DFT results

PBE+D3 predicts that zinc-blende Sn0.5Si0.5 (-1.5% (111) biaxial strain) has a calculated energy band gap of 0.45 eV. PBE+D3(BJ) gives Ge1 Mg1 O3 (#99) (under an applied pressure of 1.5 GPa) a lattice parameter a of 3.482 Å, a unit cell dimension c of 4.638 Å, a theoretical density of 4.281 g/cm3, a ⟨dNN⟩ of 1.862 Å, a minimum first-shell coordination distance d_min of Mg of 2.081 Å and a largest Mg–ligand distance in the first coordination shell of 2.081 Å. Experimentally, Ge1 Mg1 O3 (ilmenite, R-3) at ambient pressure has a density of 4.97 g/cm³. PBE+D3(BJ) predicts that Pt1 S4 Sn1 (#12) has a theoretical density of 5.985 g/cm3, a ⟨dNN⟩ of 2.427 Å, a lattice parameter a of 12.48 Å, a b lattice parameter of 3.615 Å, a unit cell dimension c of 6.256 Å and a β angle of the conventional unit cell of 119.6 deg. revPBE predicts that Ni (Fm-3m) has an electronic DOS in a window of about ±0.2 eV centered on the Fermi energy of 1.730 states/eV per atom, a Fermi-surface average of vF of 2.716 10⁵ m/s, a spin polarization around the Fermi energy of -79.74 %, a G_VRH of 88.69 GPa, a modulus of elasticity (Hill average) of 229.0 GPa and a C11 of 256.6 GPa. In the lab, it shows a shear modulus of 75.8 GPa (293 K), a Young's modulus of 207 GPa and a C11 of 250.8 GPa (fcc, single crystal, 300 K). SevenNet-l3i5 (machine-learned potential) gives Ag2 Cu1 Mo2 (#107) a G_VRH of 38.46 GPa, a modulus of elasticity (Hill average) of 107.5 GPa, a C11 of 237.7 GPa, a C12 of 152.4 GPa, a C13 of 145.5 GPa and a C33 of 217.2 GPa. DFT-r2SCAN gives SrFe2HfO6 (R3) (+3% biaxial strain in the (0001) plane) a calculated smallest valence-to-conduction band gap at the same k-point of 1.864 eV. DFT-PBE gives Fe1 Nb1 Te3 (#11) (nonmagnetic calculation) (remark: doubtful: it includes the strain energy of another functional's geometry) a relative energy vs. the run started from ferromagnetic order of 485.4 meV per Fe atom. DFT-r2SCAN predicts that Al1 Ge1 H1 Sr1 (#156) has a G_VRH of 43.27 GPa, a modulus of elasticity (Hill average) of 102.5 GPa, a C11 of 144.3 GPa, a C12 of 36.99 GPa and a C13 of 21.19 GPa. LAK gives mullite-type Bi2Al4O9 an electron effective mass m* of 0.58 m_e. DFT (LDA) predicts that rock-salt MgS (#225) has an electron effective mass m* of 0.34 m_e. DFT-PBEsol predicts that Ba3Pb3V4S16 (C2/m) has a volume of 24.9 Å3/atom. GLLB-SC gives vacancy-ordered double perovskite K2SnBr6 (#225) (remark: doubtful) a mh* (harmonic average over directions) of 1.259 m_e. WC predicts that ordered Cd0.25Zn0.75O (#38) has a volume of 13.4 Å3/atom. PET-OMAD-S+D3(BJ) (machine-learned potential) gives Cd3SSeTe (Cm) a lowest zone-center optical phonon frequency (negative if imaginary) of 19.88 cm⁻¹. DFT (LDA) gives I2 P1 Pb1 Sc1 (#187) (in the YPbPI2 lattice) a calculated smallest valence-to-conduction band gap at the same k-point of 1.096 eV. DFT (LDA) gives B1 N6 Sc5 (#156) (remark: doubtful: it includes the strain energy of another functional's geometry) a formation energy per atom of -1.70 eV/atom. PET-MAD-S 1.6 (machine-learned potential) gives Ge1 N4 Si2 (#160) a volume of 8.7 Å3/atom. DFT-PBE gives CoPt2Ni (Cmmm) (+1% biaxial strain in the (010) plane) a magnetic moment of 0.88 μB per atom. SCAN gives a 2D sheet of Pd1 Pt1 S2 Se2 (uniaxial strain εxx = +0.75%, x ∥ shortest lattice vector) an ionization potential of 5.54 eV. DFT-PBE gives Hf1 O9 Pb3 Ti1 Zr1 (#156) (+2% (0001) biaxial strain) an electron effective mass m* of 0.60 m_e. PET-MAD-S 1.6 (machine-learned potential) gives Mg1 O6 W1 Zn2 (#87) (remark: without LO-TO splitting) an ω_max(Γ) of 1005 cm⁻¹. DFT-PBEsol predicts that ordered Sn0.5Ge0.5Te (#123) (+1% (100) biaxial strain) has a strain energy Es of 1.734 meV per atom and an average in-plane stress (tensile positive) of 1.032 GPa. rVV10 predicts that Ge1 Sb2 Se4 (#119) has a calculated energy band gap of 0.00 eV. DFT-PBEsol predicts that AgGa (R-3m) has an out-of-plane (c-axis) ρλ product of 10.18 10⁻¹⁶ Ω m².